CaPtCdSn (space group Amm2) (-1.5% biaxial strain in the (010) plane) was studied in MACE-MPA-0 (machine-learned potential), where its E(ε) − E(0) equals 2.606 meV per atom and its mean in-plane normal stress in the tension-positive convention equals -1.265 GPa. Within MACE-MPA-0 (machine-learned potential), a sheet of WMoSe4 (+1% biaxial strain in its plane) is found to have an E(ε) − E(0) of 2.988 meV per atom and an average in-plane stress (tensile positive) of 1.463 N/m. A two-dimensional (2D) nanosheet of C2 Co1 N2 S2 (uniaxial strain ε_yy = +1.5%, y in-plane and ⊥ shortest lattice vector) was studied in MACE-MPA-0 (machine-learned potential), where its E(ε) − E(0) equals 1.954 meV per atom and its 2D uniaxial stress σ (positive in tension) equals 1.624 N/m. Within GFN1-xTB (tight binding), Al1 Ga1 P2 (space group R3m) (shear strain of +1.2% between the [0001] and [1-100] directions) is found to have an E(ε) − E(0) of 0.314 meV per atom and a shear stress σ_s of 0.363 GPa.